Calculated properties

## Li<sub>12</sub>SbAs<sub>3</sub> (Pm-3m, No. 221)
DFT (PBEsol) results
B<sub>0</sub>: 39 GPa

## WMo<sub>3</sub>N<sub>4</sub> (P-3m1, No. 164)
hybrid DFT (HSE06) results
V/N: 9.8 Å3/atom

## ScGaAl (P4/nmm, No. 129)
LAK results
density of states within about 0.2 eV of the Fermi energy: 0.563 states/eV per atom

## In<sub>4</sub>GaP<sub>3</sub>As<sub>2</sub> (R3m, No. 160), ε_[11-20] = +3%, uniaxial
MACE-MPA-0 (machine-learned potential) results
minimum optical phonon frequency ω<sub>min</sub> at the Γ point (imaginary modes negative): 33.64 cm-1